Simulation summary

Formula	Space group	Case	Functional	Remark	Result
Y6AsSb5	C2/m	-	TM	doubtful: it includes the strain energy of another functional's geometry	formation energy -1.27 eV per atom
(11-20) KHBr2 surface	P6_3/mmc	5.1 Å thick	HSE06	-	VBM depth below vacuum 7.67 eV
ordered W0.125Mo0.875	R-3m	point defect Nb_Mo (site 1 of 3), sublattice concentration 1/28	PBEsol	-	ΔE_sub -0.39 eV
Nb2Mo2S7Se	Pm	-	HSE06+D3(BJ)	-	average DOS within approximately ±0.4 eV of the Fermi level 0.344 states/eV per atom
Y2Co3Ge	P63/mmc	(10-10) surface, 13.4 Å film	PET-OMat-S (machine-learned potential)	-	surface energy σ 1.24 J/m2
Cu9Al2Ge	P4/mmm	-	PBEsol	-	average DOS within approximately ±0.4 eV of the Fermi level 0.299 states/eV per atom
RbNaPtF6	P312	point defect Ar_i⁰, 27-atom cell, chemical potentials of the pure elements	r2SCAN	-	energy of formation 0.46 eV
Au3Ag2CuIn2	Cm	-	HSE06	doubtful: it includes the strain energy of another functional's geometry	formation energy 0.02 eV per atom
Ti8Al7Ge	Immm	close pair	HISS	doubtful: it includes the strain energy of another functional's geometry	E_int of the pair (< 0 for attraction) 0.080 eV
Ca2Pd3RhGe2P2	C2	-	r2SCAN	-	formation energy -0.85 eV per atom
Li3Tl12SF14	P1	-	HSE06	-	theoretical maximum bandgap in the neighbourhood of the Fermi energy 1.798 eV; theoretical E_gap (HOMO-LUMO) 0.114 eV; largest on-site spin moment 0.391 μ_B
hexagonal Ta2N	P-31m	-	AM05	-	average DOS within approximately ±0.4 eV of the Fermi level 0.381 states/eV per atom
SrLa2	P-3m1	-	PBEsol	-	volume 39.2 Å³/atom
(100) MgPt2In surface	I4/mmm	10.4 Å thick	LDA	-	theoretical band gap 0.00 eV
(100) Sc2Ti2Sn2O surface	I4/mmm	6.2 Å thick	PBEsol	-	work function φ 3.71 eV
Y3Mn3S8	R-3m	point defect Fe_Mn (4-fold site), sublattice concentration 1/6	PBEsol	not the ground state	lattice parameter a 7.613 Å; lattice parameter c 18.24 Å; mean dopant–neighbour distance over the 4 closest atoms 2.314 Å; atomic volume change ΔΩ/Ω0 -0.695 %
In4Ga2AsSb5	P3m1	point defect Sb_In⁰ (site 1 of 4), 36-atom host supercell	HISS	-	theoretical E_gap (HOMO-LUMO) 0.000 eV
(100) LaAg2Sn2 surface	I4/mmm	6.8 Å thick	LDA	doubtful: it includes the strain energy of another functional's geometry	surface energy σ 1.18 J/m2
Hf2Zr4CN5	Pmmm	point defect C_N⁰ (site 2 of 3), 48-atom host supercell	HSE06	-	average DOS within approximately ±0.4 eV of the Fermi level 0.263 states/eV per atom
(110) CaZrIr2 surface	P4/mmm	6.8 Å thick	HSE06	-	average DOS within approximately ±0.2 eV of the Fermi level 0.448 states/eV per atom
MgTi2C	R-3m	point defect Mg_Ti⁰, 28-atom cell, chemical potentials of the pure elements	HSE06	doubtful: it includes the strain energy of another functional's geometry	energy of formation 1.96 eV
Mn3CuIn4	I4/mmm	-	PBEsol	not the ground state	theoretical band gap 0.00 eV
Mg2Cd5S5Se2	Cm	point defect v_Mg⁰ (next to 3 S and 1 Se), 28-atom host supercell	r²SCAN+D3(BJ)	doubtful: the moment doesn't fit the electron count, so bands are partly filled on this k-mesh	net spin magnetisation per cell 1.421 μ_B; largest on-site spin moment 0.305 μ_B
W3SeS4Te	Cm	-	PET-OMat-S+D3(BJ) (machine-learned potential)	-	compression modulus 55 GPa
(100) MgPtPd4 surface	Cmmm	3.9 Å thick	HSE06	-	work function φ 4.59 eV
(11-20) In2Ga3AsSb4 surface	R3m	4.4 Å thick	HSEsol	-	theoretical band gap 1.64 eV
Al5P2AsSb2	Imm2	(100) surface, 8.2 Å film	HISS+SOC	-	theoretical band gap 1.94 eV
(10-10) HfCuZn surface	P-62m	17.5 Å thick	HSE12	doubtful: it includes the strain energy of another functional's geometry	surface energy σ 2.29 J/m2
Ga2Al2As3Sb	Cm	-	r2SCAN	-	lattice parameter a 7.090 Å; cell length b 4.094 Å; lattice parameter c 26.88 Å
W3VS6Se2	Imm2	point defect Se_W⁰ (next to 6 S), 24-atom cell, chemical potentials of the pure elements	PET-OMAD-S (machine-learned potential)	doubtful: it includes the strain energy of another functional's geometry	energy of formation 4.97 eV
(11-20) InSn surface	P-6m2	4.9 Å thick	HSE12	doubtful: the cells may differ in a second way, such as a distortion that only some of them made, so their differences needn't come from the stated change	work function φ 3.98 eV
Ta3NbS8	Immm	-	MS1	doubtful: it includes the strain energy of another functional's geometry	formation energy -0.83 eV per atom